PET-OMat-S (machine-learned potential) gives CdMn2GeO6 (space group R3) a bulk modulus B of 144 GPa.
SevenNet-l3i5 (machine-learned potential) predicts that Ca4SiGe3 (space group Cm) (keeping the Sr4SiGe3 lattice) has a bulk modulus B of 18 GPa.
SevenNet-0 (machine-learned potential) gives the barium ruthenium zinc oxide Ba2RuZnO6 (space group I4/mmm) (keeping the Sr2RuZnO6 lattice) a bulk modulus B of 173 GPa.
r2SCAN meta-GGA predicts that Ti2FePtCo2Al2 (space group P-4m2) (remark: doubtful) has a bulk modulus B of 185 GPa.